Computed values

dissociation of adsorbed cyclo[CCCHCHCH] into cyclo[CCCCHCH]* and H* on Si/Ti-terminated Ti5Si3(0001); RPBE//rev-vdW-DF2 (remark: not checked against measurements; the program warned about an electronic state); reaction energy E_rxn, non-interacting separate adsorbates -0.78 eV